Simulation summary

Within LAK on r²SCAN geometries, an O atom (bonded to 2 Ga and 2 Zn; 3.09 Å from the defect) at an O vacancy holding one H (charge +1; as H on metal; the missing O was bonded to 2 In, 1 Ga and 1 Zn; nearest metals In at 2.0 Å, Zn at 2.2 Å, In at 2.8 Å, Ga at 3.3 Å and Ga at 3.5 Å) in amorphous InGaZnO4 (cooled at 270 K/ps) (remark: such values missed their lab check; a learned potential made the glass; includes a lasting rearrangement of the glass) is found to have an electric quadrupole coupling constant C_Q of the O-17 nucleus of 3.21 MHz.
Within HSE06 on r²SCAN geometries, an O atom (bonded to 1 In and 3 Zn; 3.77 Å from the defect) at interstitial H (charge +1; as a hydroxyl; nearest metals Zn at 2.5 Å, In at 2.6 Å, Ga at 2.7 Å, In at 2.8 Å and Zn at 2.9 Å) in In-Ga-Zn oxide (amorphous, 1:1:4 metal atomic ratio) (remark: such values missed their lab check; a learned potential made the glass) is found to have an electric quadrupole coupling constant C_Q of the O-17 nucleus of 4.06 MHz.
Within LAK on r²SCAN geometries, an O atom (bonded to 1 Ga and 3 Zn; 3.18 Å from the defect) at an O vacancy holding one H (charge -1; as H on metal; the missing O was bonded to 4 Zn; nearest metals Zn at 1.8 Å, Zn at 1.8 Å, Zn at 2.2 Å, Zn at 2.7 Å and Zn at 3.3 Å) in amorphous ternary oxide containing gallium and zinc in a mole ratio of 1 to 5 (remark: such values missed their lab check; a learned potential made the glass; metals trap two of the electrons, and in HSE06 such forms are almost never as stable as charge +1) is found to have an electric quadrupole coupling constant C_Q of the O-17 nucleus of 3.21 MHz.
Within HSE06 on r²SCAN geometries, an O atom (bonded to 2 In, 1 Ga and 1 Zn; 2.71 Å from the defect) at an O vacancy holding one H (charge +1; as H on metal; the missing O was bonded to 1 In and 2 Ga; nearest metals Ga at 1.8 Å, In at 2.0 Å, Ga at 2.7 Å, Zn at 3.2 Å and In at 3.3 Å) in In-Ga-Zn oxide (amorphous, 2:1:1 metal atomic ratio) (remark: such values missed their lab check; a learned potential made the glass) is found to have an electric quadrupole coupling constant C_Q of the O-17 nucleus of -2.03 MHz.